Computed values

crystal & space group & system & theory & remark & result \\
\hline
TlPa3O8 & R-3m & - & r2SCAN+rVV10 & - & G 52 GPa; tensile modulus 136 GPa \\
MoSi2-type AlAu$_{2}$ & No. 139 & (110) face & r²SCAN & - & surface energy σ 0.77 J m-2 \\
AlGaMgN$_{4}$Sn & No. 82 & interstitial H & r²SCAN & may include the filling of a band & H–host binding energy for a single guest atom -1.91 eV \\
HfO$_{6}$Ti$_{2}$ & No. 141 & - & r2SCAN+rVV10 & - & magnetic moment 0.00 μB/atom \\